As measured, BeS (ZnS type, F-43m) has a density of 2.36 g/cm³. Calculations on wurtzite beryllium monosulfide with r2SCAN+D3(BJ) yield a lattice parameter a of 3.418 Å, a c lattice constant of 5.637 Å, a D_calc of 2.391 g/cm³, an average nearest-neighbor distance of 2.098 Å and a min. NN distance for Be of 2.098 Å. Calculations on trigonal Pt₃SeS₃Te₂ (space group P3m1, #156) (+1.2% (0001) biaxial strain) with r2SCAN+D3(BJ) yield a volume of 20.5 Å^3/atom. With r²SCAN, we obtain for hexagonal SrInSn (space group P6₃mc, #186) a density of states within about 0.2 eV of the Fermi energy of 0.495 states/eV per atom. With r²SCAN, we obtain for InGa6P7 (space group Imm2) (+2.4% biaxial strain in the (001) plane) (remark: without LO-TO splitting) an ω_max(Γ) of 374 cm-1. With PBEsol, we obtain for tetragonal Rb₂HfCl₄Br₂ (space group I4/mmm, #139) a volume of 30.2 Å^3/atom. Calculations on rhombohedral MgCrF₆ (space group R3̄, #148) with HSE06 yield a wavenumber of the lowest-lying optical phonon at the Brillouin zone centre (negative if imaginary) of 73.93 cm-1. With optB88-vdW, we obtain for orthorhombic AgHSe (space group Aem2, #39) a wavenumber of the lowest-lying optical phonon at the Brillouin zone centre (negative if imaginary) of 48.12 cm-1. Measurements on Zn2GeO4 (R-3) find a band gap of 4.68 eV. Calculations on orthorhombic Zn₂GeO₄ (zinc orthogermanate) (space group Cmmm, #65) with PBEsol yield a calculated electronic band gap of 1.08 eV. Calculations on trigonal Al₂BP₂As (space group P3m1, #156) (+0.5% (0001) biaxial strain) with HSE06 yield a calculated lowest direct band-gap energy E_dir of 2.016 eV. With RS-DDH, we obtain for tetragonal Cs₂NaAlBr₅F (space group I4mm, #107) a calculated electronic band gap of 5.37 eV. With r2SCAN+D4, we obtain for tetragonal Ca₂Zn₃S₄Se (space group I4̄m2, #119) a wavenumber of the lowest-lying optical phonon at the Brillouin zone centre (negative if imaginary) of -29.55 cm-1, a mean clamped-ion dielectric constant of 4.720, a directionally averaged long-wavelength refractive index of 2.173 and a birefringence n_∥ − n_⊥ relative to the optic axis of -0.023. Calculations on monoclinic RbPBr₆ (space group C2/m, #12) (+1.5% (001) biaxial strain) with PBEsol yield a wavenumber of the lowest-lying optical phonon at the Brillouin zone centre (negative if imaginary) of 25.99 cm-1.